Simulation summary

An O atom (bonded to 4 In; 2.55 Å from the defect) at interstitial H (charge -1; as H on metal; nearest metals Zn at 1.7 Å, In at 1.9 Å, In at 2.2 Å, In at 2.8 Å and In at 3.2 Å) in a-InGaZnO (In:Ga:Zn = 3:1:2) was studied in LAK on r2SCAN geometries (remark: such values missed their lab check; a learned potential made the glass; usually not the lowest form at this charge; the sign means little, as η is near 1), where its ¹⁷O C_Q equals 1.12 MHz. a free-standing (100) film of 6 cation layers cut from polar orthorhombic (Pca21) ZrO2 (polar axis c, 1×2 cell, bare, doped with 2 Dy for Zr and 1 O vacancy per 51 Å² cell, dopants in the outermost cation layer) was studied in r2SCAN+rVV10 (remark: not checked against measurements; the doped film is only metastable), where its mean doping-induced bond-vector change in cation layer 1 from the dopant-side face equals 0.78 angstrom, its mean doping-induced bond-vector change in cation layer 2 from the dopant-side face equals 0.38 angstrom, its mean doping-induced bond-vector change in cation layer 3 from the dopant-side face equals 0.13 angstrom, its mean doping-induced bond-vector change in cation layer 4 from the dopant-side face equals 0.04 angstrom, its mean doping-induced bond-vector change in cation layer 5 from the dopant-side face equals 0.02 angstrom and its mean doping-induced bond-vector change in cation layer 6 from the dopant-side face equals 0.01 angstrom. An In atom (bonded to 5 O; 3.99 Å from the defect) at an O vacancy (charge +2; the missing O was bonded to 3 In; nearest metals In at 2.5 Å, In at 2.6 Å, In at 2.9 Å, Ga at 3.1 Å and In at 3.2 Å) in non-crystalline In-Ga oxide of metal composition In:Ga = 3:1 was studied in LAK on r2SCAN geometries (remark: such values missed their lab check, which had only other elements; a learned potential made the glass; includes a lasting rearrangement of the glass), where its ¹¹⁵In quadrupolar coupling constant C_Q equals -325 MHz. Within r2SCAN meta-GGA, a defect pair of a phosphorus antisite on the indium site and tin replacing indium (P(In)–Sn(In)) in zinc-blende indium phosphide (charge +1, Cs symmetry, local vibrational mode: the 7th highest of 11, mostly of atoms other than the defect's P, in a phonon gap) (remark: its lab check passed, but had no case like this) is found to have a vibrational frequency in the harmonic approximation of 267 cm⁻¹. Within LAK on r2SCAN geometries, an O atom (bonded to 3 Ga; 3.74 Å from the defect) at interstitial H (charge +1; as a hydroxyl; nearest metals Ga at 2.4 Å, Ga at 2.4 Å, Ga at 2.5 Å, Ga at 2.9 Å and Zn at 3.1 Å) in non-crystalline Ga-Zn oxide of metal composition Ga:Zn = 5:1 (remark: such values missed their lab check; a learned potential made the glass) is found to have a ¹⁷O C_Q of 5.68 MHz. Within HSE06 on r2SCAN geometries, a Ga atom (bonded to 4 O; 3.54 Å from the defect) at an O vacancy holding one H (charge +1; as H on metal; the missing O was bonded to 1 In, 1 Ga and 1 Zn; nearest metals Ga at 1.9 Å, Zn at 1.9 Å, In at 2.2 Å, Ga at 3.5 Å and Ga at 3.5 Å) in a-InGaZnO4 model prepared by cooling at 3 K/ps (remark: such values missed their lab check; a learned potential made the glass) is found to have a ⁷¹Ga NMR quadrupolar coupling parameter C_Q of 15.2 MHz. Cd-doped AlSb (F-43m, 5.4×10²⁰ cm⁻³, 3.12% of Al sites substituted) (ordered neutral dopants, r2SCAN+rVV10 lattice parameters of the pristine host, spin-orbit coupling neglected) was studied in r2SCAN meta-GGA (remark: not checked against measurements), where its band velocity at E_F normalised to the undoped value after correction for band folding by the dopant array equals 0.98, its retained spectral weight (unfolded band, Fermi surface) equals 82 %, its contribution of cadmium orbitals to the band on the Fermi surface (FS) equals 3.2 % and its replaced-atom character of the undoped band at the Fermi surface equals 0.4 %. Within r2SCAN ΔSCF on r2SCAN+rVV10 geometries, a Cl atom (bonded to 2 In of the surface) of reacted SiMe3Cl (split into C3H9FSi (with F from the slab, with no bond to the surface) and Cl (on In)) on fluorinated (111) surface of cubic bixbyite In2O3 with 3.4 bridging F atoms per nm² (coverage = 0.56/nm2) (remark: its lab check passed, but had no case like this; other products may be lower) is found to have a BE(Cl 2p3/2) relative to E_vac of the surface prior to adsorption (single-line experimental calibration) of 204.08 eV. Within HSE06-D3(BJ)//r2SCAN+rVV10, the reaction Ti(NMe2)3* + F* + HNMe2(g) → Ti(NMe2)4* + HF(g) at a top Ti atom (originally bonded to 4 O and 2 F) on fluorinated anatase TiO2(101) (10.3 F nm⁻²) (surface area of 1.16 nm² per cell) (remark: not checked against measurements; a state may be metastable) is found to have a reaction energy of ligand uptake of 1.90 eV. Gd on Sb's site in stibnite Sb2S3 (Pnma) (on the 4c site with 5 S neighbours at a mean 2.70 Å) was studied in r2SCAN+rVV10 (remark: this charge state isn't settled), where its d_min(Gd–S), q = +2 equals 2.73 angstrom, its displacement of Gd from the lattice site in charge state +2 equals 0.91 angstrom, its d_min(Gd–S), q = 0 equals 2.80 angstrom, its displacement of Gd from the lattice site in charge state 0 equals 0.50 angstrom, its d_min(Gd–S), q = -2 equals 2.67 angstrom and its displacement of Gd from the lattice site in charge state -2 equals 0.33 angstrom. Within RPBE on r2SCAN geometries, substitutional bismuth on an molybdenum site in a-Mo2C (site-averaged) (remark: not checked against measurements; a learned potential made the glass; some hops differ from the host atom's; sites were chosen for an easy hop of the host's atom) is found to have a dopant–vacancy pair binding energy, adjacent Mo vacancy, positive if attractive of 0.94 eV. N on Si's site with added H near the interface of pseudomorphic Si0.75Ge0.25 on Si(001) (Si0.75Ge0.25 side of interface 1, d = 0.3 Å) was studied in HSE06 hybrid DFT (remark: one site in one model; not checked against measurements), where its E_b(H) at constant q = +1 (vs. free H atom, E_b > 0 means bound) equals 2.30 eV and its E_b(H) at constant q = -1 (vs. free H atom, E_b > 0 means bound) equals 1.98 eV. the HF2⁻-induced splitting of the Si–N bond of the water-solvated silicon nitride cluster Si(NH2)3-NH2 (no extra explicit waters, [etchant] = 1 mol/L, by an associative mechanism) was studied in DLPNO-CCSD(T)/CBS//B3LYP-D4 plus ωB97M-V/SMD solvation (remark: this method missed its lab check; the change with temperature is unreliable; with so few waters the barrier may be far off; ωB97M-V's Si-N barriers are far below those from measured etch rates), where its log10 of the per-bond transition state theory rate in s⁻¹ at 80 °C in 1 M etchant equals 1.1. Within HSE06 (relaxed in HSE06), substitutional N on the O site in amorphous Ga-Zn-O (Ga:Zn = 1:2) (O site, original bond lengths 1.85 Å (Ga) and 2.01, 2.01, 2.10 Å (Zn), Fermi energy at the CBM, relative to ½N2 and ½O2) (remark: a learned potential made the glass; not checked against measurements, and a related check on crystals missed; one site in one model; may include the glass's own relaxation) is found to have a ΔE_f (charge +1) of 6.32 eV, a ΔE_f (charge 0) of 4.87 eV and a ΔE_f (charge -1) of 3.13 eV. Within DFT (PBEsol), intergranular diffusion of As along the Σ5 (210)[001] symmetrical tilt boundary in fcc Rh (remark: the same calculation in r2SCAN missed its lab check) is found to have a substitutional arsenic energy relative to the most stable arsenic state there of 0.00 eV, a ΔE(As_Rh–V_Rh) vs. the lowest-energy As configuration there of 1.25 eV and an energy of the As interstitial/interstitialcy relative to the lowest-energy As configuration there of 0.59 eV. Within LAK on r2SCAN geometries, an In atom (with a share of the trapped electrons; neighbours O at 2.13, 2.25, 2.26 and 2.40 Å; nearest metal In at 2.89 Å; 1.94 Å from the defect) at an O vacancy with one H 3.7 Å away (charge -1; as H on metal; the missing O was bonded to 3 In; the metals nearest to the vacant site are In at 1.9 Å, In at 2.0 Å, In at 2.4 Å, In at 2.7 Å and Zn at 4.0 Å) in non-crystalline In-Zn oxide of metal composition In:Zn = 5:1 (remark: such values missed their lab check, which had only other elements; a learned potential made the glass; the structure isn't a minimum in HSE06; it may ionize in a larger cell; metals trap two of the electrons, and in HSE06 such forms are almost never as stable as charge +1) is found to have a ¹¹⁵In quadrupolar coupling constant C_Q of -234 MHz and a η_Q of 0.73.